1. rhombohedral Y₂CS(10-11) surface (R-3m), terminated by a half layer of S, with Y beneath: r2SCAN tensile surface stress averaged over directions 1.1 N/m
2. triclinic C₂₀H₂₈N₄NiO₁₄(0 0 1) surface (P-1), H-terminated, with H (out of CHO), HN (out of H₂N), H (out of H₂N), C, CO (out of CHO), H, H and C beneath: r2SCAN+rVV10 tensile surface stress averaged over directions 0.2 N/m
3. hexagonal Al₃RhCa₂(10-11) surface (P6₃/mmc), terminated by a half layer of Rh, with 2 Al beneath: r2SCAN tensile surface stress averaged over directions 0.6 N/m
4. tetragonal Co₄Mn₃Ge(1 0 1) surface (I4/mmm), terminated by a half layer of Ge, with Co beneath: r2SCAN tensile surface stress averaged over directions -0.5 N/m
5. orthorhombic InCo₂Y(0 0 1) surface (Pmma), In-terminated, with Y beneath: r2SCAN tensile surface stress averaged over directions 0.7 N/m
6. BaZn13 (Fm-3c), (110) surface, ending in half a plane of BaZn over Zn: r2SCAN tensile surface stress averaged over directions 1.5 N/m
7. orthorhombic Cu₂O(1 1 0) surface (Imma), terminated by a half layer of Cu, with O beneath: r2SCAN tensile surface stress averaged over directions 0.5 N/m
8. hexagonal InCuEr(10-10) surface (P-62m), terminated by a half layer of InCuEr, with In beneath: r2SCAN tensile surface stress averaged over directions 0.8 N/m
9. cubic Ga₅MgO₈(1 1 0) surface (F-43m), terminated by a half layer of O, with a half layer of Ga, a half layer of O and MgGa₃O₄ beneath: r2SCAN tensile surface stress averaged over directions 2.4 N/m
10. triclinic Ba₃Te₄O₁₁(0 1 0) surface (P-1), Ba-terminated, with O beneath: r2SCAN tensile surface stress averaged over directions -0.2 N/m
11. orthorhombic Pd₃Se(1 1 0) surface (Cmcm), Pd-terminated, with Se beneath: r2SCAN tensile surface stress averaged over directions 0.9 N/m
12. cubic Zn₄RhSc(1 1 0) surface (F-43m), terminated by a half layer of Zn, with ScRhZn₂ beneath: r2SCAN tensile surface stress averaged over directions 1.5 N/m
13. tetragonal PrAsSe(1 0 0) surface (P4/nmm), PrAsSe-terminated, with PrAsSe beneath: r2SCAN tensile surface stress averaged over directions 1.0 N/m
14. CaPtAl (Pnma), (101) surface, ending in Ca over Pt: r2SCAN tensile surface stress averaged over directions 1.3 N/m
15. Cs2YbCl4 (I4/mmm), (001) surface, ending in Cl over Cs: r2SCAN+rVV10 (remark: The ionisation energy lies outside the usual range, so it may be wrong) tensile surface stress averaged over directions 0.1 N/m
16. monoclinic NbMnS₅(1 0 1) surface (P2₁/m), S-terminated, with S, S and S beneath: r2SCAN+rVV10 tensile surface stress averaged over directions 0.5 N/m
17. tetragonal RhCoBaGe₂(0 0 1) surface (I-4m2), terminated by a half layer of Ba, with Ge beneath: r2SCAN tensile surface stress averaged over directions 0.9 N/m
18. LaRhAsN (P4/nmm), (102) surface, ending in half a plane of N over Rh: r2SCAN tensile surface stress averaged over directions -0.5 N/m
19. GdTiO3 (Pnma), (100) surface, ending in 2 O over Gd: r2SCAN tensile surface stress averaged over directions 1.4 N/m
20. Sc3SbSe2 (C2/c), (10-1) surface, ending in Sc3SbSe2 over Sc3SbSe2: r2SCAN tensile surface stress averaged over directions 1.9 N/m
21. monoclinic BaSeF(1 0 -1) surface (C2/m), Ba-terminated, with Se beneath: r2SCAN+rVV10 tensile surface stress averaged over directions 0.2 N/m
22. Zr3C (R-3m), (01-12) surface, ending in Zr over ZrC: r2SCAN tensile surface stress averaged over directions 1.7 N/m
23. tetragonal Zr₂YN₃(1 1 0) surface (I4/mmm), Zr2YN3-terminated, with Zr2YN3 beneath: r2SCAN tensile surface stress averaged over directions 3.0 N/m
24. SmPdGa (Pnma), (100) surface, ending in Sm over Ga: r2SCAN tensile surface stress averaged over directions 0.7 N/m